{"compound": "In3GaAs4", "space_group": "Pm-3m", "method": "PBEsol", "bulk modulus K [GPa]": 74}
{"compound": "Mg2Sc3Cu", "space_group": "P4/mmm", "method": "PBEsol", "bulk modulus K [GPa]": 58}